r2SCAN on HSE06 geometries predicts that a vacancy of Si next to interstitial F in 4H-SiC (P63mc) (4H polytype, charge -2, spin 1/2, on the quasi-cubic site of Si, about Cs symmetry) has a total spin-up minus spin-down population of the C atoms of 0.93 electrons, a total spin-up minus spin-down population of the F atoms of 0.04 electrons and a total spin-up minus spin-down population of the Si atoms of 0.03 electrons.
detailed balance with unit sticking on rev-vdW-DF2 gives CH3C(CH2)CH3 adsorbed on the Al-terminated θ-CuAl2(001) surface (remark: this method missed its lab check on binding energies) a log10(k_des/s⁻¹) at 200 °C of 7.5, a log10(k_des/s⁻¹) at 300 °C of 9.3 and a log10(k_des/s⁻¹) at 400 °C of 10.4.